Computed values

Task: estimate the WC result for Li5ZrNAs2 [P4/mmm].
Answer: density of states within about 0.2 eV of the Fermi energy 0.103 states/eV per atom

Q: What does PBEsol give for lithium tungsten oxide (LiWO2) [R-3m]?
A: The density of states within about 0.2 eV of the Fermi energy is 0.210 states/eV per atom and the avg. Fermi velocity vF is 7.269 10⁵ m/s.

Q: What does AM05 give for intermetallic CaLi2 [I4/mmm]?
A: The density of states within about 0.2 eV of the Fermi energy is 0.772 states/eV per atom.

Task: estimate the PBEsol result for zirconium tungsten nitride (ZrWN2) [P-3m1].
Answer: density of states within about 0.2 eV of the Fermi energy 0.293 states/eV per atom, isotropic shear modulus μ (Hill approximation) 185.2 GPa, Young's modulus E in the Hill approximation 465.2 GPa, C11 488.8 GPa, C12 230.0 GPa and C13 179.6 GPa

Task: estimate the r2SCAN result for K2OsCl3Br3 [Fmm2].
Answer: density of states within about 0.2 eV of the Fermi energy 0.338 states/eV per atom, spin polarisation near the Fermi level -99.93 % and maximum atom-resolved spin moment 1.534 μB

Task: estimate the PBEsol result for A15 V3Ge [Pm-3n] (remark: doubtful: the average over energy may be far from the value at the Fermi level itself, and can even change the other way).
Answer: density of states within about 0.2 eV of the Fermi energy 1.534 states/eV per atom

Task: estimate the MS2 result for CuAl2-type Ta2Ni.
Answer: density of states within about 0.2 eV of the Fermi energy 0.961 states/eV per atom

Task: estimate the PBE result for lead tin sulfide (PbSnS3) [R3m] (+2.4% biaxial strain in the (0001) plane, other dimensions held).
Answer: density of states within about 0.2 eV of the Fermi energy 0.190 states/eV per atom